First-principles data

* underdense amorphous InGaZnO$_{4}$ of density 5.53 g/cm³, O atom (neighbours Ga at 1.84 Å (which has 4 O), Ga at 1.85 Å (4 O), Zn at 2.05 Å (5 O); 3.44 Å from the defect) at an O vacancy (charge 0; the missing O was bonded to 2 In and 1 Ga; nearest metals In at 1.5 Å, In at 2.0 Å, Ga at 2.9 Å, Ga at 3.2 Å and In at 3.2 Å), 1 eV broadening, energy scale calibrated to ZnO's measured peak: LAK with a full core hole on r2SCAN geometries (remark: not checked against measurements; a learned potential made the glass) peak cross-section of the O K-edge absorption (1st of 4 peaks) 1.12 Mb, peak cross-section of the O K-edge absorption (2nd of 4 peaks) 0.82 Mb, peak cross-section of the O K-edge absorption (3rd of 4 peaks) 0.56 Mb, peak cross-section of the O K-edge absorption (4th of 4 peaks) 0.41 Mb